Simulation summary

- (100)-oriented Al3As2Sb surface (No. 119), film 8.3 angstroms in thickness: PBEsol (remark: doubtful: it includes the strain energy of another functional's geometry) surface energy γ 0.7 J/m2
- L12 MnNi3, substitutional Cu impurity at the Mn site, sublattice concentration 1/8: PBEsol a-axis lattice constant 3.500 Å, mean distance between the dopant and its 12 nearest neighbours 2.476 Å, ΔV_atom/V_atom -0.368 %
- GeC, neutral C vacancy in a sheet, 32-atom cell: RPBE+D3 (remark: doubtful) total spin magnetic moment of the cell 0.500 Bohr magnetons, largest local spin magnetic moment μ_spin 0.065 Bohr magnetons
- TiW2 (No. 65), neutral W vacancy (site 3 of 3), 36-site supercell, μ_W at the W-rich limit: r2SCAN (remark: doubtful: it includes the strain energy of another functional's geometry) energy of formation 3.5 eV